## diamond cubic Si, Sb-Si pair (Sb_{Si}–Si_{i}), charge 0, spin 1/2, about Cs symmetry, nucleus: Si with 3 Si at 2.30 to 2.34 Å and 1 Sb at 2.45 Å, part of the defect, 2.45 Å from the atom with the most spin
r2SCAN on HSE06 geometries results
remark: the isotropic part lacks core polarization
A_iso(²⁹Si): 4.28 MHz
anisotropic HF interaction constant b for ²⁹Si (defined by A∥ = a + 2b): -1.07 MHz